Calculated properties

| formula | system | method | remark | result |
|---|---|---|---|---|
| an isolated pair of neutral Nb and Pd atoms | lowest electronic state found, head-on collision, by centre-of-mass energy | scalar-relativistic MP2 | not checked against measurements | distance of closest approach at 1 eV 1.720 Å; distance of closest approach at 3 eV 1.665 Å; distance of closest approach at 10 eV 1.541 Å; distance of closest approach at 30 eV 1.364 Å; distance of closest approach at 300 eV 0.912 Å; distance of closest approach at 3000 eV 0.4844 Å |
| Mn + Tl system (two neutral atoms in free space) | lowest-energy state found, zero impact parameter, as a function of c.m. collision energy | scalar-relativistic LDA | not checked against measurements; lacks spin-orbit coupling, which matters here | distance of closest approach at 1 eV 2.006 Å; distance of closest approach at 3 eV 1.877 Å; distance of closest approach at 10 eV 1.667 Å; distance of closest approach at 30 eV 1.427 Å; distance of closest approach at 100 eV 1.137 Å |
| Rb + I system (two neutral atoms in free space) | lowest-energy state found, zero impact parameter, as a function of c.m. collision energy | scalar-relativistic CCSD(T) | not checked against measurements | distance of closest approach at 1 eV 2.283 Å; distance of closest approach at 3 eV 2.173 Å; distance of closest approach at 10 eV 1.938 Å; distance of closest approach at 30 eV 1.619 Å; distance of closest approach at 100 eV 1.263 Å; distance of closest approach at 300 eV 0.961 Å |
| an isolated pair of neutral Ru and I atoms | lowest electronic state found, head-on collision, by centre-of-mass energy | scalar-relativistic Hartree-Fock | not checked against measurements | distance of closest approach at 1 eV 2.108 Å; distance of closest approach at 3 eV 1.992 Å; distance of closest approach at 10 eV 1.780 Å; distance of closest approach at 30 eV 1.536 Å; distance of closest approach at 100 eV 1.246 Å; distance of closest approach at 300 eV 0.979 Å |
| B + C system (two neutral atoms in free space) | lowest-energy state found, zero impact parameter, as a function of c.m. collision energy | scalar-relativistic Hartree-Fock | not checked against measurements | distance of closest approach at 1 eV 1.079 Å; distance of closest approach at 3 eV 1.027 Å; distance of closest approach at 10 eV 0.917 Å; distance of closest approach at 30 eV 0.748 Å; distance of closest approach at 100 eV 0.4967 Å; distance of closest approach at 300 eV 0.3164 Å |
| Ni + Y system (two neutral atoms in free space) | lowest-energy state found, zero impact parameter, as a function of c.m. collision energy | scalar-relativistic MP2 | not checked against measurements; far from CCSD(T), as second order isn't enough | distance of closest approach at 1 eV 1.538 Å; distance of closest approach at 3 eV 1.492 Å; distance of closest approach at 10 eV 1.385 Å |
| Be + Ar system (two neutral atoms in free space) | lowest-energy state found, zero impact parameter, as a function of c.m. collision energy | scalar-relativistic LDA | not checked against measurements | distance of closest approach at 1 eV 1.958 Å; distance of closest approach at 3 eV 1.563 Å; distance of closest approach at 10 eV 1.241 Å; distance of closest approach at 30 eV 0.984 Å; distance of closest approach at 100 eV 0.691 Å; distance of closest approach at 300 eV 0.4498 Å |
| an isolated pair of neutral Sr and Lu atoms | lowest electronic state found, head-on collision, by centre-of-mass energy | scalar-relativistic r²SCAN | not checked against measurements | distance of closest approach at 1000 eV 0.687 Å; distance of closest approach at 3000 eV 0.508 Å |
| an isolated pair of neutral Cl and I atoms | lowest electronic state found, head-on collision, by centre-of-mass energy | scalar-relativistic Hartree-Fock | not checked against measurements | distance of closest approach at 1 eV 1.958 Å; distance of closest approach at 3 eV 1.849 Å; distance of closest approach at 10 eV 1.658 Å; distance of closest approach at 30 eV 1.432 Å; distance of closest approach at 100 eV 1.139 Å; distance of closest approach at 300 eV 0.851 Å |
| Fe + Co system (two neutral atoms in free space) | lowest-energy state found, zero impact parameter, as a function of c.m. collision energy | scalar-relativistic PBE0 | not checked against measurements | distance of closest approach at 1000 eV 0.517 Å; distance of closest approach at 3000 eV 0.3647 Å |
| Rb + Rh system (two neutral atoms in free space) | lowest-energy state found, zero impact parameter, as a function of c.m. collision energy | scalar-relativistic CCSD(T) | not checked against measurements | distance of closest approach at 1000 eV 0.659 Å; distance of closest approach at 3000 eV 0.4689 Å |
| B + Sn system (two neutral atoms in free space) | lowest-energy state found, zero impact parameter, as a function of c.m. collision energy | scalar-relativistic ωB97M-V | not checked against measurements | distance of closest approach at 1000 eV 0.399 Å; distance of closest approach at 3000 eV 0.2527 Å |
| an isolated pair of neutral Li and Na atoms | lowest electronic state found, head-on collision, by centre-of-mass energy | scalar-relativistic PBE0 | not checked against measurements | distance of closest approach at 1000 eV 0.1811 Å; distance of closest approach at 3000 eV 0.0927 Å |
| an isolated pair of neutral As and I atoms | lowest electronic state found, head-on collision, by centre-of-mass energy | scalar-relativistic r²SCAN | not checked against measurements | distance of closest approach at 1000 eV 0.669 Å; distance of closest approach at 3000 eV 0.4719 Å |
| In + Hg system (two neutral atoms in free space) | lowest-energy state found, zero impact parameter, as a function of c.m. collision energy | scalar-relativistic Hartree-Fock | not checked against measurements | distance of closest approach at 1 eV 2.481 Å; distance of closest approach at 3 eV 2.178 Å; distance of closest approach at 10 eV 1.862 Å; distance of closest approach at 30 eV 1.583 Å; distance of closest approach at 100 eV 1.290 Å; distance of closest approach at 300 eV 1.026 Å |
| Al + Re system (two neutral atoms in free space) | lowest-energy state found, zero impact parameter, as a function of c.m. collision energy | scalar-relativistic LDA | not checked against measurements; lacks spin-orbit coupling, which matters here | distance of closest approach at 1 eV 1.785 Å; distance of closest approach at 3 eV 1.697 Å; distance of closest approach at 10 eV 1.520 Å; distance of closest approach at 30 eV 1.290 Å; distance of closest approach at 100 eV 1.021 Å |